Computed values

r²SCAN+rVV10 run on (101) surface of α-cristobalite SiO2 with 4.9 Q³ silanols/nm², band of the O-H stretch of weakly hydrogen-bonded OH bonded to Si (one mode per cell) at the reacting site before the step O-MoCl4* + H2O → O-MoCl3(OH)* + HCl (earlier: MoCl5 binds at O-H and loses Cl as HCl), simulation cell of 1.6 nm² (remark: such values missed their lab check in r2SCAN+rVV10) finished: ω_harm = 3696 1/cm, harmonic frequency ω of the deuterated analog (D for H) = 2692 1/cm